formula  symmetry  case  method  volume [Å³/atom]
Ge₂Si₄C  No. 8  -3% (010) biaxial strain  LDA  16.4
Ge₃SiO₈  No. 71  -  PBE  9.3